Calculated properties

S8 Sn1 Ti2 Zr1 (P3m1), neutral Va_Ti (site 2 of 2), 36-atom host supercell by r2SCAN+D3(BJ) (remark: doubtful: the cells may differ in a second way, such as a distortion that only some of them made, so their differences needn't come from the stated change) => maximum host-atom displacement 1.140 Å
Al1 Au1 Ti1 (I4mm), Pb_Al, sublattice concentration 1/9 by AM05 => density of electronic states g(E) within roughly 0.4 eV on either side of the Fermi level 0.632 states/eV per atom